{"formula": "Eu1 O8 Re2", "sg": "P3̄m1", "xc": "r²SCAN+rVV10", "E_form [eV/atom]": -2.16}
{"formula": "La1 Li2 O7 Ta2", "sg": "I4/mmm", "xc": "DFT (r2SCAN)", "E_form [eV/atom]": -3.04}